First-principles data

AgFeLa2N (P4/mmm, tetragonal) / r²SCAN / states at the Fermi level 0.67 per eV per atom
Zr8Y (I4/mmm, tetragonal) / r²SCAN / states at the Fermi level 1.58 per eV per atom